InGa2N3 [Cmc21] by DFT-PBEsol -> mh* (harmonic average over directions) 0.308 m₀
rock-salt LiCl [Fm-3m], -2% biaxial strain in the (001) plane by DFT-PBEsol -> mh* (harmonic average over directions) 1.050 m₀, total energy per atom referenced to zero strain 3.113 meV atom⁻¹, average of the two in-plane principal stresses (tension taken as positive) -1.615 GPa
Al₆Sb₅Bi [P-4m2] by DFT-PBEsol -> mh* (harmonic average over directions) 0.132 m₀
Sr2HfZrO6 [Pmm2], on the lattice of Sr2HfTiO6 by DFT-PBE (remark: doubtful) -> mh* (harmonic average over directions) 1.299 m₀
ordered Sc₀.₂₅In₀.₂₅Al₀.₅N [P-42m] by DFT-PBE (remark: doubtful) -> mh* (harmonic average over directions) 1.781 m₀
CHf2O6 [C2] by DFT-PBEsol -> mh* (harmonic average over directions) 2.784 m₀
Li₅F₃Cl₂ [R-3m] by rev-vdW-DF2 -> mh* (harmonic average over directions) 0.863 m₀
Al3InN4 [I4/mmm], on the lattice of Sc3InN4 by DFT-PBEsol -> mh* (harmonic average over directions) 0.481 m₀
ordered Sn₀.₅Ge₀.₅Se₀.₅Te₀.₅ [R3m] by r2SCAN+rVV10+SOC (remark: doubtful) -> mh* (harmonic average over directions) 0.242 m₀
InAl₂N₃ [Cmc2₁], under uniaxial strain of +1.5% in the [001] direction by DFT-PBEsol (remark: doubtful) -> mh* (harmonic average over directions) 0.660 m₀
Zr₂N₂O [I4/mmm] by DFT-PBEsol (remark: doubtful) -> mh* (harmonic average over directions) 0.656 m₀
MgTiO₃ [P4mm], at a pressure of 5 GPa by PBE+U (remark: doubtful) -> mh* (harmonic average over directions) 1.624 m₀
Sn₃S₅Se [P3m1], -2.25% equibiaxial strain in (0001) by r2SCAN+D3(BJ) -> mh* (harmonic average over directions) 0.504 m₀
ordered Ta₀.₅Nb₀.₅VO₅ [Pm], under uniaxial strain of +2% in the [010] direction by DFT-PBE -> mh* (harmonic average over directions) 2.478 m₀, total energy per atom referenced to zero strain 3.047 meV atom⁻¹, σ (uniaxial, tension positive) 3.810 GPa
Ga₂AlP₃ [P3m1], fixed Ga₂AlAs₃ cell by DFT-PBEsol -> mh* (harmonic average over directions) 0.182 m₀, G_VRH 45.06 GPa, Hill-averaged Young's modulus 103.0 GPa, elastic modulus C11 113.7 GPa, elastic modulus C12 18.69 GPa
La₂LuAl₃O₉ [Cmmm], at a pressure of 6 GPa by DFT-r2SCAN -> mh* (harmonic average over directions) 0.872 m₀
ordered PbHf₀.₅Ti₀.₅O₃ [Pmm2] by PBE+U (remark: doubtful) -> mh* (harmonic average over directions) 0.560 m₀
ordered Ti₀.₅Hf₀.₅C [P6₃mc] by DFT (LDA) -> mh* (harmonic average over directions) 0.540 m₀
InGa₂PAs₂ [Imm2] by DFT-PBEsol (remark: doubtful: the gap is so narrow that the bands may be inverted) -> mh* (harmonic average over directions) 0.061 m₀
InAl4P5 [R3m], +1% uniaxial strain along [0001], other dimensions held by DFT-PBEsol -> mh* (harmonic average over directions) 0.356 m₀, total energy per atom referenced to zero strain 1.020 meV atom⁻¹, σ (uniaxial, tension positive) 1.558 GPa
ordered Mg₀.₅Zn₀.₅WO₄ [P2] by optB88-vdW (remark: doubtful) -> mh* (harmonic average over directions) 2.286 m₀
H2Mg2SiO5 [Imm2], -1% biaxial strain in the (001) plane by DFT-PBEsol -> mh* (harmonic average over directions) 5.851 m₀, total energy per atom referenced to zero strain 1.217 meV atom⁻¹, average of the two in-plane principal stresses (tension taken as positive) -1.490 GPa
HfZr2S3Se3 [P3m1], -1.5% uniaxial strain along [11-20] by rev-vdW-DF2 -> mh* (harmonic average over directions) 0.277 m₀, total energy per atom referenced to zero strain 2.094 meV atom⁻¹, σ (uniaxial, tension positive) -1.840 GPa
ordered PtS₀.₅Se₁.₅, two-dimensional structure by rev-vdW-DF2 (remark: doubtful) -> mh* (harmonic average over directions) 2.238 m₀